Within r2SCAN meta-GGA, TlOCl (space group Pmmn, No. 59) is found to have a calculated difference between the minimum direct gap and the fundamental band gap of the freestanding monolayer of 0.32 eV, a monolayer ionization potential of 7.82 eV, a vacuum level difference across the freestanding monolayer of 0.00 eV, a calculated ΔE_g (free-standing 1L − bulk) of 0.28 eV and a net magnetic moment per unit area of a freestanding monolayer of 0 μB per nm².